| formula | space group | case | method | remark | result |
|---|---|---|---|---|---|
| WC | P-6m2 | interstitial N, N takes a site of C and pushes that atom out, under 1 bar of N2, if no compound forms | r2SCAN+rVV10 on rescaled r2SCAN geometries | not checked against measurements | log₁₀ solubility of N (N/host atomic ratio) at 100 °C -57.0; log₁₀ solubility of N (N/host atomic ratio) at 400 °C -33.8; log₁₀ solubility of N (N/host atomic ratio) at 800 °C -23.0 |
| Ni₂Al₃ | P3̄m1 | nitrogen interstitial, N₂ partial pressure of 1 bar, provided no compound precipitates | r2SCAN | not checked against measurements; the lowest interstitial has a host atom off its site, which may take a high barrier to reach; in the undisturbed crystal it would dissolve less, bind to vacancies more strongly and perhaps move faster | log₁₀ solubility of N (N/host atomic ratio) at 100 °C -12.9; log₁₀ solubility of N (N/host atomic ratio) at 400 °C -8.8; log₁₀ solubility of N (N/host atomic ratio) at 800 °C -6.8 |
| tantalum disilicide (TaSi₂) | P6₂22 | nitrogen interstitial, N₂ partial pressure of 1 bar, provided no compound precipitates | r2SCAN+rVV10 on rescaled r2SCAN geometries | not checked against measurements | log₁₀ solubility of N (N/host atomic ratio) at 100 °C -27.6; log₁₀ solubility of N (N/host atomic ratio) at 400 °C -17.4; log₁₀ solubility of N (N/host atomic ratio) at 800 °C -12.7 |
| tungsten silicide (WSi₂) | I4/mmm | nitrogen interstitial, p(NH₃) = p(H₂) = 1 bar, assuming no compound formation | r2SCAN | not checked against measurements | log₁₀ solubility of N (N/host atomic ratio) at 100 °C -51.5; log₁₀ solubility of N (N/host atomic ratio) at 400 °C -28.0; log₁₀ solubility of N (N/host atomic ratio) at 800 °C -17.0 |
| Ni3Al | Pm-3m | interstitial N, under 1 bar each of NH3 and H2, if no compound forms | r2SCAN+rVV10 on rescaled r2SCAN geometries | not checked against measurements; run without spin, though r2SCAN would give the crystal moments | log₁₀ solubility of N (N/host atomic ratio) at 100 °C -3.6 |
| gold (Au) | Fm3̄m | nitrogen interstitial, N₂ partial pressure of 1 bar, provided no compound precipitates | r2SCAN+rVV10 on rescaled r2SCAN geometries | the same calculation in r2SCAN missed its lab check on heats of solution | log₁₀ solubility of N (N/host atomic ratio) at 100 °C -55.1; log₁₀ solubility of N (N/host atomic ratio) at 400 °C -32.4; log₁₀ solubility of N (N/host atomic ratio) at 800 °C -21.8 |